DFT results

With DFT-LDA, we obtain for VNbO5 (Pm) (remark: doubtful) an electron effective mass of 0.97 m_0.
With revPBE+D3, we obtain for Al4GeO8 (C2/m) an electron effective mass of 0.44 m_0.
Calculations on K₅Cl₃Br₂ (R3̄m) (+1.2% shear strain between [0001] and [11-20]) with GGA-PBEsol yield an electron effective mass of 0.41 m_0.
With revPBE, we obtain for AgAu₃O₂ (R3̄m) (-0.75% biaxial strain in the (0001) plane) an electron effective mass of 0.92 m_0.